Simulation summary

Experiment gives PdCu3 (Pm-3m) a = 3.65 Å (L1_2). We ran GGA-PBEsol on L12 PdCu3 and found that its unit-cell parameter a is 3.656 Å, its density is 10.09 g/cc and its mean nearest-neighbour distance is 2.585 Å.